Compound & Symmetry & Case & Theory & Remark & Result \\
\hline
the second transition state in the aqueous cleavage of the Si-C bond of SiF3-CH=CH2 (a cluster model of a low-k film, as made or after a plasma) by F⁻ & - & 3 further explicit waters, etchant at 1 mol/L, associative path; at this point: Si-O forms & B3LYP-D4/C-PCM & - & silicon–carbon separation along the bond to the leaving group 1.865 angstrom; imaginary frequency (absolute value) 46 cm⁻¹; silicon–oxygen separation along the forming bond 2.770 angstrom; ∠(incoming group···central atom–leaving group) 179 degrees \\
otherwise H-covered Si(110) & - & band of the bend of SiH bonded to Ge and two Si (2 modes per cell) at the reacting site after the step B2H6(g) → BH3* + BH3(g) (at two bonded surface atoms (bare Ge and bare Ge)), 1.3 nm² cell & DFT (PBEsol) & the product may have lower forms & mean harmonic wavenumber weighted by IR intensity 588 cm⁻¹ \\
AlAs (aluminum arsenide) & F-43m & Al vacancy at the Al-core 30° Shockley partial, Burgers vector 1/6⟨112⟩, line along ⟨110⟩, glide plane (111), core structure: glide set, with its core atoms paired along the line, one defect per 16.1 Å of line & r2SCAN meta-GGA & not checked against measurements & bulk defect level (+3/+1) above E$_{v}$ 0.27 eV; bulk defect level (+1/0) above E$_{v}$ 0.34 eV; bulk defect level (0/-1) above E$_{v}$ 0.56 eV; bulk defect level (-1/-2) above E$_{v}$ 0.85 eV; bulk defect level (-2/-3) above E$_{v}$ 1.19 eV \\
amorphous In-Ga-Zn oxide (In:Ga:Zn = 3:1:1) & - & In atom (bonded to 5 O at 2.08 to 2.30 Å), defect-free, quenched sample 8 & r2SCAN meta-GGA & such values missed their lab check, which had only other elements; a learned potential made the glass & ¹¹⁵In quadrupolar coupling constant C_Q -246 MHz; EFG tensor asymmetry 0.45 \\
Sr adatom on a free-standing 1T-HfSe$_{2}$ monolayer with a nearest-neighbour Se divacancy across the layer, one vacancy in the top and one in the bottom face & - & at the preferred binding site & r2SCAN+rVV10 & - & out-of-plane distance from the centre plane of the sheet 2.87 angstrom; Bader effective charge of Sr, positive for electron loss 1.44 e; minimum Sr–Se distance 3.01 angstrom; minimum Sr–Hf distance 3.47 angstrom \\
β-Si$_{3}$N$_{4}$(0001) terminated with 6.0 NH$_{2}$ and 6.0 NH groups per nm² & - & reaction N-H* + Si(OMe)4 → N-Si(OMe)3* + MeOH (first ligand exchange), calculated in a cell of 1.50 square nanometers & transition-state theory on HSE06-D3(BJ)//r2SCAN+rVV10 & r2SCAN+rVV10 missed its lab check on barriers; a higher saddle may lie on the way & log10 surface reaction rate constant (s⁻¹, from the adsorbed state, 100 °C) -1.4; log10 surface reaction rate constant (s⁻¹, from the adsorbed state, 200 °C) 1.5; log10 surface reaction rate constant (s⁻¹, from the adsorbed state, 300 °C) 3.4; log10 surface reaction rate constant (s⁻¹, from the adsorbed state, 400 °C) 4.8 \\
amorphous ternary oxide containing indium and zinc in a mole ratio of 1 to 3 & - & O atom (bonded to 4 Zn; 3.07 Å from the defect) at an O vacancy holding two H (charge 0; as two H on metals; the missing O was bonded to 4 Zn; nearest metals Zn at 1.7 Å, Zn at 2.0 Å, Zn at 2.5 Å, Zn at 3.1 Å and Zn at 3.4 Å) & HSE06 on r2SCAN geometries & such values missed their lab check; a learned potential made the glass; includes a lasting rearrangement of the glass & oxygen-17 quadrupolar coupling C_Q 1.53 MHz \\
amorphous InGaZnO4 of low density (5.24 g/cm³) & - & O atom (bonded to 1 Ga and 2 Zn; 3.13 Å from the defect) at interstitial H (charge -1; as a hydroxyl; nearest metals Zn at 2.5 Å, Zn at 2.6 Å, In at 2.8 Å, Ga at 2.9 Å and Zn at 3.1 Å) & HSE06 on r2SCAN geometries & such values missed their lab check; a learned potential made the glass; the structure isn't a minimum in HSE06; metals trap two of the electrons, and in HSE06 such forms are almost never as stable as charge +1 & oxygen-17 quadrupolar coupling C_Q 4.67 MHz \\
SiH$_{3}$(a) → SiH$_{2}$(a) + H(a) on the Pt(111) facet & - & - & r2SCAN+rVV10//rev-vdW-DF2 & not checked against measurements & energy change of the surface reaction, each species adsorbed on its own -1.25 eV \\
amorphous Ga-Zn oxide (Ga:Zn = 1:2) & - & Ga atom (bonded to 4 O; 3.44 Å from the defect) at interstitial H (charge -1; as a hydroxyl; nearest metals Zn at 2.4 Å, Zn at 2.5 Å, Zn at 2.6 Å, Zn at 2.6 Å and Ga at 3.2 Å) & HSE06 on r2SCAN geometries & such values missed their lab check; a learned potential made the glass; metals trap two of the electrons, and in HSE06 such forms are almost never as stable as charge +1; includes a lasting rearrangement of the glass & nuclear quadrupole coupling constant C_Q of ⁷¹Ga 19.7 MHz \\
hydroxylated monoclinic HfO$_{2}$(001) surface (7.6 bridging OH/nm²) & - & surface Hf atom (bonded to 6 O, and to 2 F of the adsorbate; 1.3 Å below the adsorbate-free surface's top heavy atom) beside reacted XeF2 (split into Xe (with no bond to the surface) and 2 × F (on Hf)), surface coverage 0.95 nm⁻² & r2SCAN ΔSCF on r2SCAN+rVV10 geometries & its lab check passed, but had no case like this; other products may be lower; less sure for a transition metal in a compound & Hf 4f7/2 BE shift from the substrate signal 0.47 eV; Hf 4f7/2 XPS shift due to initial-state effects, measured from the substrate's own peak 0.21 eV; Hf 4f7/2 final-state shift vs. the substrate line 0.26 eV \\
GaN (gallium nitride) & - & Ga-site La (LaGa), spin-1/2 defect with q = +1, phonon-electron scattering omitted, mean over crystal directions & PBEsol (partly with r2SCAN force constants) + T-matrix and Boltzmann transport & the same calculation in r2SCAN missed its lab check on dopants that give free carriers; the defect's scattering is probably a little low; leaves out scattering by the defect's spin or reorientation; rough, as its electronic state depends on the k-points; sensitive to a small gap between the defect's levels & phonon thermal conductivity at 300 K and a defect density of 1 × 10¹⁷ cm⁻³ 222 W m⁻¹ K⁻¹; lattice thermal conductivity (LTC) with 1 × 10^18 defects/cm^3 at T = 300 K 208 W m⁻¹ K⁻¹; κ$_{L}$ at 300 K with 1 × 10¹⁹ defects/cm³ 158 W m⁻¹ K⁻¹; lattice contribution to the thermal conductivity at 300 K with 1 × 10²⁰ defects per cm³ 71.5 W m⁻¹ K⁻¹ \\
clean Mo(110) & - & band of the antisymmetric Mo-N stretch of NH2 bonded to two Mo (one mode per cell) at the reacting site before the step NH2* → NH* + H* (earlier: NH2 is adsorbed alone), cell covering 1.1 square nanometres & rev-vdW-DF2 & - & average length of the bonds undergoing the stretching vibration 2.175 angstrom \\
reaction Ir(C2H4)2(acac)* + O* → Ir(C2H4)2* + CH3C(O)2CHC(CH3)O* on Ir(100) & - & acac: acetylacetonate & harmonic transition-state theory on rev-vdW-DF2 & this method missed its lab check on barriers; a bond is so stretched that an adsorbate may be little more than its pieces; the path may rise further; only an estimate, as no saddle converged & log10 of the backward rate constant in site⁻¹ s⁻¹ at 300 °C and unit coverages -1.7 \\
Si/Ti-terminated Ti$_{5}$Si$_{3}$(0001) with S at the transition state for inward diffusion & - & 2.1 S atoms per nm², between the lowest-energy surface and subsurface (depth ≤ 2.15 Å) sites & rev-vdW-DF2 & - & height h of S above the top atoms of the bare surface 0.10 angstrom; S–Ti NN distance 2.15 angstrom; S–Si NN distance 2.51 angstrom; AIM atomic charge q_S -1.22 e \\
RhSi (rhodium silicide) & P2$_{1}$3 & free-standing [111] nanowire (d = 1.3 nm), 84 atoms per unit cell, composition Rh$_{42}$Si$_{42}$ & PBEsol on rescaled r2SCAN geometries & not checked against measurements; partly reconstructed from the ideal cut & excess energy with respect to bulk at 0 K 0.550 eV atom⁻¹; (E − E$_{bulk}$)/A at 0 K (A the nominal surface area) 2.24 J/m^2 \\
an extra Ti atom in amorphous HfSiO4 & - & charge 0, mean over cells & r2SCAN meta-GGA & a learned potential made the glass & QTAIM charge of Ti at the start of migration 1.43 e; initial-state total magnetic moment for migration 2 μ_B; d$_{NN}$(Ti) in the initial state of migration 2.16 angstrom; strain energy of the glass in the initial state of migration 4.91 eV \\
clean (2×1)-reconstructed Si$_{0.5}$Ge$_{0.5}$(001) under −2.0% epitaxial strain, matched to Si & - & reaction Sn (adatom) + Si (top layer) → Sn (top layer) + Si (adatom) (an adatom's exchange into the top layer), cell cross-section 2.36 nm² parallel to the surface & rev-vdW-DF2//r2SCAN+rVV10 & not checked against measurements; one random arrangement of the alloy & reaction energy 0.66 eV; ΔE$_{rxn}$, product at the best site found 0.50 eV \\
aqueous cleavage of the Si-O bond of SiF-O at a corner of the cube Si8O12, whose other corners bear H (a cluster model of SiO2) by H3PO4 & - & 3 extra explicit H2O, [etchant] = 1 M, associative pathway & ωB97M-V/SMD//B3LYP-D4 & this method missed its lab check & gas-phase electronic component of the free-energy barrier at 25 °C -30.7 kJ/mol; ΔΔG‡_solv (continuum model, 25 °C) 45.5 kJ/mol; ZPE correction to the activation free energy at 25 °C -2.6 kJ/mol; thermal enthalpy term ΔH‡_therm of the Gibbs energy of activation at 25 °C -4.2 kJ/mol \\
a single O adatom on bare wurtzite ZnO(10-10) & - & - & transition-state theory on PBEsol with r2SCAN+rVV10's prefactor & the same calculation in r2SCAN+rVV10 missed its lab check on barriers; the search for paths was incomplete; a saddle lies slightly off the traced path; assumes that the spin changes freely along the path; the prefactor is assumed, and may be tenfold off & adatom hop rate per path along the easy diffusion direction at 25 °C 0.42 s⁻¹; adatom hop rate per path along the easy diffusion direction at 100 °C 270 s⁻¹; adatom hop rate per path along the easy diffusion direction at 250 °C 450000 s⁻¹; adatom hop rate per path along the easy diffusion direction at 400 °C 2.8e+07 s⁻¹ \\
gaseous SnCl(NH2)2 & - & name: diamidochlorotin & binary-encounter-Bethe (BEB) theory on G0W0 levels//ωB97X-D3(BJ) & this method missed its lab check & total electron-impact ionization cross section at the peak 13.4 Å² \\
vacancy-compensated Nd-doped Pca2₁ ZrO$_{2}$, Nd on 6.25% of cation sites and vacancies on 1.56% of O sites & - & (111)-oriented film at -2% biaxial strain, single Zr$_{30}$Nd$_{2}$O$_{63}$ special quasirandom structure & DFT-LDA & not checked against measurements; functionals disagree widely & mean static dielectric constant at fixed strain 42.3; out-of-plane static relative permittivity of the film, strain-clamped 42.2; static k value along the long a-axis at fixed strain 21.9; κ along b (static, fixed strain) 29.4; static dielectric constant along the polar c axis at fixed strain 75.5 \\
defect complex of an oxygen vacancy and an added hydrogen atom near the a-ZrO$_{2}$/a-Al$_{2}$O$_{3}$ heterointerface & - & 0.9 angstroms inside the Al$_{2}$O$_{3}$ (amorphous) from interface 1 & HSE06 hybrid DFT & one site in one model; shallow levels aren't counted; the passivant doesn't stay bonded at the defect; a nearby site is lower; a lower state of another sort isn't counted; includes a wider rearrangement of the stack; its depth differs with its charge & stable defect charge at E$_{F}$ − E$_{V}$ = 0, with E$_{V}$ that of a-ZrO$_{2}$ 3 e; defect charge state with the Fermi level at the conduction band edge of amorphous ZrO$_{2}$ 0.00 e \\
interstitial Si near the interface of SiO2 on Si(001) (model 3) & - & 2.3 Å inward from interface 1 in amorphous SiO$_{2}$, bonded to 2 O + 2 Si at q = +2 and to 3 Si at q = -2 & HSE06 hybrid DFT & one site in one model; the defect moves or rebonds away from this site; its depth differs with its charge & spin-only total magnetic moment of the supercell, charge state +1 1 μ_B; shortest bond length of the Si atom, to O, charge state +1 1.821 angstrom; IAO charge of the Si atom, charge state +1 0.41 e; largest atomic Hirshfeld spin population, on Si, charge state +1 0.43 μ_B \\
rutile TiO$_{2}$ & P4$_{2}$/mnm & Al-Ga pair (AlTi–GaTi), charge -1, spin 1/2, about C1 symmetry, nucleus: Ti with 6 O at 1.89 to 2.00 Å, 4.45 Å from the atom with the most spin & r2SCAN on HSE06 geometries & this charge is never the stable one; in a test radical the isotropic part was over 25% off the all-electron value & ⁴⁷Ti isotropic hyperfine coupling constant -0.60 MHz; axial component of the ⁴⁷Ti hyperfine tensor, (A∥ − a$_{iso}$)/2 -0.18 MHz \\
MgZnSe2 & P-4m2 & Al on Zn's site, an ordered alloy & r2SCAN+rVV10 & - & nearest-neighbour distance d$_{NN}$ of Al (neighbour: Se), charge +1 2.40 angstrom; Al off-site displacement, q = +1 0.01 angstrom \\
CH3CH(CH3)OH adsorbed on Ru(0001) precovered with 3.1 Me-amd per nm² & - & 1.59 nm² cell, Me-amd: N,N'-dimethylacetamidinate & r2SCAN+rVV10//rev-vdW-DF2 & the same calculation in rev-vdW-DF2 missed its lab check on clean surfaces & energy of adsorption (negative = exothermic) -0.47 eV \\
CCCHCC(ads) on (Al,Co)-terminated CoAl(110) with O preadsorbed at 4.4 nm⁻² & - & 0.91 nm² of surface per periodic cell & RPBE//rev-vdW-DF2 & the same calculation in rev-vdW-DF2 missed its lab check on clean surfaces; the layer rearranges into a lower form than its reference & formation energy relative to CH$_{4}$(g) and H$_{2}$(g) 8.51 eV; weakening of adsorption relative to the clean surface (positive if weaker) 0.05 eV \\
(60-61) TB in WC-type TaN & - & - & DFT (PBEsol) & not checked against measurements; a lower structure may exist & grain boundary energy 2.440 J/m^2 \\
ZrO$_{2}$:Ta,N (P21/c monoclinic) with 6.25% cation-site Ta and 3.12% anion-site N & - & zero stress, one Zr$_{30}$Ta$_{2}$O$_{62}$N$_{2}$ special quasirandom structure (SQS) & r2SCAN meta-GGA & not checked against measurements & computed E$_{g}$ (counting any defect levels) 3.76 eV \\
amorphous phase of In-Ga-Zn-O with 2:1:2 cation stoichiometry & - & Ga atom (bonded to 4 O; 3.34 Å from the defect) at an O vacancy holding one H (charge -1; as H on metal; the missing O was bonded to 3 In and 1 Ga; nearest metals Ga at 1.8 Å, In at 2.2 Å, In at 2.4 Å, In at 2.5 Å and Ga at 3.4 Å) & LAK on r2SCAN geometries & such values missed their lab check; a learned potential made the glass; it may ionize in a larger cell; metals trap two of the electrons, and in HSE06 such forms are almost never as stable as charge +1 & nuclear quadrupole coupling constant C_Q of ⁷¹Ga -18.4 MHz \\
*Al(CH$_{3}$CH(CH$_{2}$)CH$_{3}$)2(Me-amd) → *Al(CH$_{3}$CH(CH$_{2}$)CH$_{3}$)2 + *Me-amd over RuAl(110) (Al/Ru-terminated) & - & Me-amd: N,N'-dimethylacetamidinate & rev-vdW-DF2 & this method puts whole depositions too far uphill & energy change of the surface reaction, each species adsorbed on its own -0.05 eV \\